Calculated properties

With DD-PBE0, we obtain for interstitial H in amorphous InGaZnO4 (cooled at 3 K/ps) (remark: a learned potential made the glass; not checked against measurements; some of its traps are shallow in r2SCAN, and may ionise in a larger cell) a standard deviation over sites of the Fermi level at which charge states +1 and -1 have equal formation energy of 0.18 eV and a σ of ε(+1/-1) over sites, after any downhill hop at each charge of 0.18 eV.